{"compound": "Ta3NbGe4", "space_group": "Pmmm", "method": "PBE", "electronic density of states near the Fermi level (within about 0.2 eV) [states/eV per atom]": 0.667}
{"compound": "C1 Ge1 Si1 Sn1", "space_group": "Pmm2", "method": "PBE", "electronic density of states near the Fermi level (within about 0.2 eV) [states/eV per atom]": 0.287, "mean Fermi velocity ⟨v_F⟩ [10⁵ m/s]": 7.999}